rev-vdW-DF2 predicts that CH3CH(CH3)OH* → CH3C(CH3)OH* + H* on ethylbenzene-precovered Mo(110) (1.7 molecules/nm²) (1.75 nm² cell, PhEt: ethylbenzene) (remark: this method missed its lab check on clean surfaces' barriers; the search may have missed a lower arrangement of the layer; the clean surface's cell may differ in width) has an energy of the transition state less that on the clean surface, both relative to the gas of 0.31 eV.
r2SCAN+rVV10//rev-vdW-DF2 gives the surface reaction TaI(a) → Ta(a) + I(a) over Si-terminated TaSi2(10-12) precovered by Si at 15.7 per nm² (A = 1.53 nm²) (remark: the same calculation in rev-vdW-DF2 missed its lab check on clean surfaces' barriers; the surface itself rearranges; counts from the reactant's rearranged layer; the top may be too high, as its layer is in a higher form than the reactant's; the layer is metastable) an energy of the transition state less that on the clean surface, both relative to the gas of -0.97 eV.
RPBE//rev-vdW-DF2 gives Al(CH3)2Cl* dissociation to Al(CH3)2* + Cl* on the Al/Ni termination of NiAl(110), EtCp-precovered at 3.0 nm⁻² (A = 1.64 nm²) (remark: getting through the layer probably has a higher barrier; it binds differently on the clean surface; the clean surface's cell may differ in width) an energy of the transition state less that on the clean surface, both relative to the gas of 1.43 eV.
r2SCAN+rVV10//rev-vdW-DF2 gives the reaction CH3CH(CH3)OH* → CH3CH(CH3)O* + H* on Ru(0001) precovered with 1.3 dmbd per nm² (1.59 nm² cell, dmbd: 2,3-dimethylbutadiene) (remark: the same calculation in rev-vdW-DF2 missed its lab check on clean surfaces' barriers; the clean surface's cell may differ in width) an energy of the transition state less that on the clean surface, both relative to the gas of -0.04 eV.
optB88-vdW//rev-vdW-DF2 predicts that CH3CH2OH* → CH3CHOH* + H* on Rh(111) precovered with 3.0 CH2CHCH2/nm² (A = 1.01 nm²) (remark: the same calculation in rev-vdW-DF2 missed its lab check on clean surfaces' barriers; it binds differently on the clean surface) has an energy of the transition state less that on the clean surface, both relative to the gas of 0.17 eV.
rev-vdW-DF2 predicts that cleavage of Si2H6* into SiH3SiH2* and H* on CsCl-structured RuSi(110) with Ru/Si termination and 14.4 preadsorbed Si per nm² (A = 0.97 nm²) (remark: this method missed its lab check on clean surfaces' barriers; it binds differently on the clean surface) has an energy of the transition state less that on the clean surface, both relative to the gas of 2.62 eV.
r2SCAN+rVV10//rev-vdW-DF2 gives the reaction Ir(C2H4)2(acac)* → Ir(C2H4)2* + acac* on Ir(111) precovered with 7.4 Si per nm² (1.61 nm² cell, acac: acetylacetonate) (remark: the same calculation in rev-vdW-DF2 missed its lab check on clean surfaces' barriers; the clean surface's value is doubtful) an energy of the transition state less that on the clean surface, both relative to the gas of -0.97 eV.
rev-vdW-DF2 gives the reaction Sc(N(CH3)2)3* → Sc(N(CH3)2)2* + N(CH3)2* on Al/Sc-terminated Al3Sc(111) precovered with 5.4 C2H5 per nm² (A = 2.03 nm²) (remark: this method missed its lab check on clean surfaces' barriers; the layer rearranges into a higher form than its reference, and a lower one may exist; it binds differently on the clean surface) an energy of the transition state less that on the clean surface, both relative to the gas of 3.01 eV.